Task: estimate the HISS result for a thin film exposing the (100) face of BaTiNiAs2 (roughly 12 angstroms thick) (remark: doubtful).
Answer: ionization potential (IP) 3.85 eV

Task: estimate the rev-vdW-DF2 result for an indium-for-platinum substitution in L12 TiPt3 in Pm-3m, cubic (16.7% In-doped) (remark: doubtful: the average over energy may be far from the value at the Fermi level itself, and can even change the other way).
Answer: average DOS within approximately ±0.4 eV of the Fermi level 1.028 states/eV per atom